DFT results

We ran HSE06 on Ga on As's site next to Mg on Ga's site in zinc-blende GaAs (space group F-43m) (in its lowest form at each charge) and found that its transition level above the valence band top at a hydrostatic volume change of -1.5% (0/-1) is 0.280 eV, its transition level above the valence band top at a hydrostatic volume change of +1.5% (0/-1) is 0.298 eV, its transition level above the valence band top at -2% biaxial strain in the (001) plane in the most favourable orientation (0/-1) is 0.239 eV, its transition level above the valence band top at +2% biaxial strain in the (001) plane in the most favourable orientation (0/-1) is 0.190 eV, its transition level above the valence band top at -1% strain under uniaxial stress along [110] in the most favourable orientation (0/-1) is 0.223 eV and its transition level above the valence band top at +1% strain under uniaxial stress along [110] in the most favourable orientation (0/-1) is 0.280 eV.